CuCoCe<sub>2</sub>Ge<sub>4</sub> (space group Amm2), (113)-oriented surface
functional: RPBE
remark: on the Co side of (113), C next to Co, O to Ce and Co
DFT-RPBE CO<sub>2</sub> dissociation barrier relative to the adsorbed molecule: 0.64 eV
dissociative adsorption barrier of gas-phase CO<sub>2</sub> (RPBE): 0.096 eV
RPBE transition-state energy for CO<sub>2</sub> dissociation: 0.10 eV

In<sub>3</sub>Co<sub>6</sub>Fe (space group P2<sub>1</sub>/m), (100)-oriented surface
functional: RPBE
remark: on (100), C next to Co, O to Co and In
DFT-RPBE CO<sub>2</sub> dissociation barrier relative to the adsorbed molecule: 1.26 eV
dissociative adsorption barrier of gas-phase CO<sub>2</sub> (RPBE): 0.698 eV
RPBE dissociative adsorption energy of CO<sub>2</sub> (adjacent fragments): -0.33 eV
RPBE transition-state energy for CO<sub>2</sub> dissociation: 0.70 eV